According to HSE, one excess H₂O, molecular or hydrolysed into two hydroxyls, in a-GaZnO (Ga:Zn = 1:2) (at a site beside a void where it rests at charge 0 as two hydroxyls, with O bonded to Ga at 1.98 Å, Zn at 2.06 Å, Zn at 2.11 Å, and O bonded to Zn at 2.03 Å, Zn at 2.08 Å, Zn at 2.09 Å) (remark: a learned potential made the glass; not checked against measurements, and a related check on crystals missed; one site in one model) has an energy of the hydroxyl pair with respect to the undissociated molecule of -0.51 eV. At the HSE level, a water molecule taken up intact or as two OH groups by an amorphous oxide of indium, gallium and zinc in the atomic ratio 1:1:2 (at a site beside a void where it rests at charge 0 as two hydroxyls, with O bonded to Zn at 2.06 Å, Zn at 2.08 Å, In at 2.18 Å, and O bonded to Ga at 1.90 Å, Zn at 2.07 Å) (remark: a learned potential made the glass; not checked against measurements, and a related check on crystals missed; one site in one model; includes a lasting rearrangement of the glass) shows an energy of the hydroxyl pair with respect to the undissociated molecule of -0.62 eV. According to HSE06 (relaxed in HSE06), one excess H₂O, molecular or hydrolysed into two hydroxyls, in a-GaZnO (Ga:Zn = 1:1) (at a site beside a void where it rests at charge 0 as two hydroxyls, with O bonded to Zn at 2.01 Å, Zn at 2.04 Å, Zn at 2.07 Å, and O bonded to Zn at 1.95 Å, Zn at 1.97 Å, Zn at 2.15 Å) (remark: a learned potential made the glass; not checked against measurements, and a related check on crystals missed; one site in one model; includes a lasting rearrangement of the glass) has an energy of the hydroxyl pair with respect to the undissociated molecule of -0.85 eV. According to DD-PBE0, one excess H₂O, molecular or hydrolysed into two hydroxyls, in a-InGaO (In:Ga = 1:5) (at a site beside a void where it rests at charge 0 as two hydroxyls, with O bonded to Ga at 1.94 Å, In at 2.18 Å, In at 2.62 Å, and O bonded to Ga at 2.06 Å, In at 2.15 Å) (remark: a learned potential made the glass; not checked against measurements, and a related check on crystals missed; one site in one model; includes a lasting rearrangement of the glass) has an energy of the hydroxyl pair with respect to the undissociated molecule of -0.33 eV.